First-principles data

| compound | space group | functional | result |
|---|---|---|---|
| C₂₀H₁₅Br₂NO | P-1 | r2SCAN+rVV10 | 2p orbital population per C atom (occupied states) 2.8; centre of gravity of the occupied C 2p states with respect to the top of the valence band -4.86 eV; 1s orbital population per H atom (occupied states) 0.7; centre of gravity of the occupied H 1s states with respect to the top of the valence band -5.88 eV; 2p orbital population per O atom (occupied states) 4.6; centre of gravity of the occupied O 2p states with respect to the top of the valence band -3.61 eV |
| C₃H₉Cl₃MnN₂O₂ | Pca2₁ | r2SCAN+U+rVV10 | 2p orbital population per C atom (occupied states) 2.7; centre of gravity of the occupied C 2p states with respect to the top of the valence band -5.70 eV; 2p orbital population per O atom (occupied states) 5.0; centre of gravity of the occupied O 2p states with respect to the top of the valence band -5.03 eV; 3p orbital population per Cl atom (occupied states) 5.7; centre of gravity of the occupied Cl 3p states with respect to the top of the valence band -2.06 eV |